{"compound": "Al1 Hf2 Nb1 O8", "space_group": "I4̄", "method": "PET-OMat-S (machine-learned potential)", "lowest ω_opt(Γ) (< 0 if imaginary) [cm^-1]": 82.42}
{"compound": "tetragonal PbTiO3", "space_group": "P4mm", "system": "on the lattice of BaTiO3", "method": "mBJ", "calculated E_gap [eV]": 2.50}
{"compound": "Dy2 Mn1 S5 Sr1", "space_group": "I4/mcm", "method": "DFT (PBE)", "average volume per atom [Å³/atom]": 21.8}
{"compound": "Ni4 Zn1", "space_group": "R3̄m", "system": "-0.8% [0001] uniaxial strain", "method": "DFT (PBE)", "remark": "doubtful", "total magnetic moment per atom [Bohr magnetons per atom]": 0.34}
{"compound": "Ga1 In1 P2", "space_group": "P4̄m2", "system": "keeping the InGaAs₂ lattice", "method": "PBE0", "calculated min. direct gap [eV]": 1.278, "observed": "unstrained Ga0.5In0.5P (alloy, F-43m): band gap 1.9 eV (298 K, direct, random alloy (disordered Ga/In))"}
{"compound": "Ta", "space_group": "Fm-3m", "method": "DFT (r2SCAN)", "electronic density of states near the Fermi level (within about 0.2 eV) [states/eV per atom]": 1.105, "mean Fermi speed [10⁵ m/s]": 5.830, "energy relative to the body-centred cubic (bcc) structure [meV/atom]": 233.6}
{"compound": "Ge2 O6 Sn1", "space_group": "C2", "system": "(010) in-plane biaxial strain of +2%", "method": "DFT (PBEsol)", "strain energy Es [meV/atom]": 2.148, "mean in-plane stress (negative in compression) [GPa]": 1.330}
{"compound": "lanthanum yttriate (LaYO₃)", "space_group": "P3m1", "system": "-0.75% [0001] uniaxial strain", "method": "GW (G₀W₀@PBE)", "calculated min. direct gap [eV]": 6.085}